First-principles data

[r2SCAN with HSE06 band edges] ordered In0.25Al0.75As in P-43m, point defect Ir_Al, atomically ordered alloy: ZPL (e⁻ capture at q = +1) = 1.38 eV, reorganisation energy λ for electron capture by a centre of charge +1 = 0.13 eV, mean phonon energy E_ph for capture of an electron by the +1 charge state = 29 meV, Huang–Rhys factor S (lower bound, electron capture, q = +1) = 4.4, classical NMP barrier (e⁻ capture, initial charge state +1) = 3.02 eV, emission bandwidth at 300 K for electron capture by a center of charge +1 = 0.20 eV
[r2SCAN+rVV10 with HSE06 band edges] Mg3CdTe4 in P-43m, Cr on Cd's site, an ordered alloy (remark: this method missed its lab check on levels): E_ZPL (hole capture, initial charge -1) = 1.85 eV, reorganization energy for hole capture by the q = -1 defect = 0.22 eV, avg. phonon energy (h⁺ capture at q = -1) = 25 meV, lower bound to the Huang-Rhys S factor for hole capture at a centre in charge state -1 = 8.8, ΔE_b (classical, nonradiative hole capture, q = -1) = 2.97 eV, emission linewidth at 300 K for hole capture by the -1 charge state = 0.26 eV
[r2SCAN with HSE06 band edges] BN in F-43m, interstitial Pd (remark: a lower state may be missing; an unsure finite-size correction): ZPL (e⁻ capture at q = +2) = 3.00 eV, reorganisation energy λ for electron capture by a centre of charge +2 = 0.75 eV, mean phonon energy E_ph for capture of an electron by the +2 charge state = 92 meV, classical NMP barrier (e⁻ capture, initial charge state +2) = 1.69 eV, emission bandwidth at 300 K for electron capture by a center of charge +2 = 0.64 eV
[r2SCAN with HSE06 band edges] ceria (CeO2) in Fm-3m, interstitial Co (remark: a lower state may be missing): E_ZPL (hole capture, initial charge +1) = 2.68 eV, reorganization energy for hole capture by the q = +1 defect = 0.53 eV, avg. phonon energy (h⁺ capture at q = +1) = 37 meV, lower bound to the Huang-Rhys S factor for hole capture at a centre in charge state +1 = 14.2, ΔE_b (classical, nonradiative hole capture, q = +1) = 2.18 eV, emission linewidth at 300 K for hole capture by the +1 charge state = 0.42 eV
[DFT-HSE06] HfZrO4 in P21, Pt on Zr's site, an ordered alloy (remark: a charge may not be stable): E_ZPL (hole capture, initial charge -1) = 2.88 eV, reorganization energy for hole capture by the q = -1 defect = 1.65 eV, avg. phonon energy (h⁺ capture at q = -1) = 47 meV, lower bound to the Huang-Rhys S factor for hole capture at a centre in charge state -1 = 35.5, ΔE_b (classical, nonradiative hole capture, q = -1) = 0.23 eV, emission peak energy for radiative hole capture in charge state -1 = 1.22 eV
[r2SCAN with HSE06 band edges] ordered PbZr0.5Ti0.5O3 in R3m, point defect Pd_Ti (remark: a charge may not be stable): E_ZPL (hole capture, initial charge -1) = 2.02 eV, reorganization energy for hole capture by the q = -1 defect = 1.05 eV, avg. phonon energy (h⁺ capture at q = -1) = 61 meV, ΔE_b (classical, nonradiative hole capture, q = -1) = 0.22 eV, emission linewidth at 300 K for hole capture by the -1 charge state = 0.66 eV